Calculated properties

## rhombohedral Al$_{5}$As$_{3}$P$_{2}$ (R3m, No. 160), Pb at the Al position (Pb$_\text{Al}$) (site 3 of 5), site fraction 1/15
r2SCAN+D3(BJ) results
calculated largest gap near E$_{F}$: 0.918 eV
calculated highest occupied to lowest unoccupied eigenvalue gap: 0.000 eV

## tetragonal HfO$_{6}$Sr$_{2}$Ti (I4/m, No. 87), neutral Hf-on-Ti antisite (Hf$_\text{Ti}$), 40-atom supercell, elemental reference states
DFT (PBEsol) results
remark: doubtful
formation energy: -0.7 eV

## hexagonal-diamond Ge (P63/mmc), (10-11) surface, 10.7 Å film, hydrogen-capped
PW91 results
electron affinity χ: 3.9 eV

## rhombohedral CuFeMn$_{2}$O$_{6}$ (R3, No. 146), neutral vacancy on the O sublattice (V$_\text{O}$) (3-fold site), calculated in a cell of 40 atoms
DFT (PBEsol) results
total spin moment per cell: 6 Bohr magnetons
largest atomic spin magnetic moment: 3.305 Bohr magnetons

## trigonal Bi$_{4}$GeTe$_{7}$ (P$\bar{3}$m1, No. 164), I at the Te position (I$_\text{Te}$) (site 2 of 4), site fraction 1/21
rev-vdW-DF2 results
remark: doubtful
c-axis length: 23.83 Å
volume change per atom: 1.161 %

## trigonal MgO$_{2}$Zn (P3m1, No. 156), (11$\bar{2}$0) surface, 9.8 Å slab
DFT-LDA results
electron affinity χ: 4.0 eV

## AgBiO2 (C2/m), (010) surface, 7.1 Å film
DFT-LDA results
electron affinity χ: 3.5 eV

## cubic CrLiRu$_{2}$ (Fm$\bar{3}$m, No. 225), (1 1 0) surface, 4.1 Å slab
DFT-LDA results
remark: doubtful
DOS within ~0.2 eV of E$_{F}$: 1.209 states/eV per atom

## rhombohedral Si$_{3}$Sn (R3m, No. 160), neutral Sn-on-Si antisite (Sn$_\text{Si}$) (next to 3 Si and 1 Sn), silicon-rich, 28 atoms/cell
DFT (PBE) results
formation energy: -0.6 eV

## rhombohedral La$_{5}$O$_{9}$Y (R3, No. 146), neutral vacancy on the La sublattice (V$_\text{La}$) (site 3 of 3), calculated in a cell of 30 atoms
DFT (PBEsol) results
calculated largest gap near E$_{F}$: 3.938 eV
calculated highest occupied to lowest unoccupied eigenvalue gap: 0.000 eV

## hexagonal CSTl$_{2}$V (P$\bar{6}$m2, No. 187), (11$\bar{2}$0) surface, 3.5 Å slab
DFT (PBEsol) results
net magnetic moment μ: 0.2 μB/atom

## STeTi, neutral Ti-on-Te antisite (Ti$_\text{Te}$) in a sheet, in-plane strain ε$_{xx}$ = ε$_{yy}$ = +1%, 36 atoms per cell
DFT (PBE) results
vertical height h between the lowest and highest atoms: 3.411 Å
average outward relaxation of the first-neighbor shell around the defect: 0.110 Å
largest displacement of a host atom: 0.341 Å

## tetragonal AlRu$_{2}$Ti (P4/mmm, No. 123), (1 1 0) surface, 8.5 Å slab
DFT (PBEsol) results
surface energy σ: 2.7 J m⁻²

## trigonal CdH$_{2}$SnSr (P3m1, No. 156), (11$\bar{2}$0) surface, 9.5 Å slab
RPBE results
surface energy σ: 0.4 J m⁻²

## wurtzite InN (P63mc)
DFT-LDA results
a-axis lattice constant: 3.501 Å
c-axis length: 5.662 Å
ρ$_{calc}$: 7.120 g/cm3
mean nearest-neighbour distance: 2.135 Å
minimum atomic pair distance r$_{min}$: 2.135 Å
measured: a = 3.533, c = 5.693 Å (300 K), density 6.88 g/cm³

## monoclinic HfO$_{4}$Zr (Pc, No. 7), (0 1 0) surface, 10.1 Å slab
DFT (PBEsol) results
remark: doubtful: it includes the strain energy of another functional's geometry
surface energy σ: 1.9 J m⁻²

## tetragonal AsIn$_{4}$N$_{2}$P (I$\bar{4}$2m, No. 121)
DFT (PBEsol) results
calculated highest occupied to lowest unoccupied eigenvalue gap: 0.000 eV

## orthorhombic Pb$_{3}$SSe$_{2}$SnTe (Pmmm, No. 47)
LAK results
formation energy per atom: -0.6 eV per atom

## NbS2Cl2 (C2/m), sheet, 1 layer
r2SCAN meta-GGA results
remark: doubtful: it includes the strain energy of another functional's geometry
formation energy per atom: -1.2 eV per atom

## trigonal CoCuPt (P3m1, No. 156), (11$\bar{2}$0) surface, 5.3 Å slab
DFT (PBEsol) results
mean nearest-neighbour distance: 2.406 Å
height difference between the highest and lowest nuclei in the film: 4.022 Å
minimum atomic pair distance r$_{min}$: 2.316 Å

## orthorhombic MoNbSe$_{8}$W$_{2}$ (Pmm2, No. 25), S at the Se position (S$_\text{Se}$) (site 1 of 4), site fraction 1/16
r2SCAN+D3(BJ) results
substitution energy E$_{sub}$: -0.5 eV

## rhombohedral In$_{2}$SSe (R3m, No. 160), two-dimensional structure, layer count 3
SevenNet-0+D3(BJ) (machine-learned potential) results
energy of cleavage: 0.3 J m⁻²

## Hf4CN3 (Cmmm), B substituting for N (site 1 of 2), 1 in 12
DFT (PBEsol) results
a-axis lattice constant: 6.414 Å
lattice constant b: 9.075 Å
c-axis length: 3.211 Å
average distance from the dopant site to its 6 nearest neighbors: 2.288 Å
volume change per atom: 1.137 %

## rhombohedral AlBP$_{2}$ (R3m, No. 160), (11$\bar{2}$0) surface, 5.3 Å slab
DFT (PBEsol) results
electron affinity χ: 4.0 eV